Ru3CuAl4 (space group P4/mmm) | r2SCAN+rVV10 | formation energy per atom -0.66 eV/atom
AgAuInBSe₄ (space group I-4, #82) | hybrid DFT (HSE06) | calculated E_gap 1.06 eV
NbMo₃ (space group Immm, #71) | hybrid DFT (HSE06) | formation energy per atom -0.10 eV/atom
MoFeGa (space group P-62m, #189), V_Mo×, 27-atom supercell | optPBE-vdW | density of states within about 0.4 eV of the Fermi energy 0.752 states/eV per atom | spin polarisation near the Fermi level -0.49 % | total magnetization of the cell 0.207 μB | highest spin magnetic moment among all atomic sites 0.752 μB
MgHg₃S₄ (space group P-43m, #215), In_Mg, sublattice concentration 1/4 | r2SCAN+SOC | calculated widest gap in the density of states around EF 0.559 eV | calculated HOMO-LUMO energy gap ΔEHL 0.000 eV
Ga₃SiCN₃ (space group Pm, #6) | DFT (r2SCAN) | lattice constant a 5.148 angstrom | length of lattice vector b 3.149 angstrom | cell length c 5.464 angstrom | D_calc 5.462 g/cm³ | average nearest-neighbor distance 1.872 angstrom | cell angle beta (conventional cell) 90.34 °
InSb(100) slab (space group P4₂/mnm, #136), film thickness 11.9 Å | hybrid DFT (HSE06) | calculated direct gap Eg,dir 1.030 eV; vs lab value: bulk InSb (cubic, F-43m): band gap = 0.18 eV (300 K)
Pb₄S₂SeTe (space group P-1, #2), I_Te, sublattice concentration 1/4 | hybrid DFT (HSE06) | calculated widest gap in the density of states around EF 0.815 eV | calculated HOMO-LUMO energy gap ΔEHL 0.000 eV
TiNi₅Si (space group P4/mmm, #123), Ni_Ti×, 28-atom supercell | HSEsol | density of states within about 0.4 eV of the Fermi energy 0.150 states/eV per atom | spin polarisation near the Fermi level -1.28 % | total magnetization of the cell 2.006 μB | highest spin magnetic moment among all atomic sites 1.373 μB
ScTe (space group Fm-3m, #225) | hybrid DFT (HSE06) | density of states within about 0.4 eV of the Fermi energy 0.588 states/eV per atom
Ba3CaFe2O9 (space group P-3m1), Ga substituting for Fe, 1 in 6 | r2SCAN+rVV10 | total magnetization of the cell 1 μB | highest spin magnetic moment among all atomic sites 2.359 μB
Y₄SiPSe₂ (space group P2/m, #10) | TM | average volume per atom 23.6 A^3/atom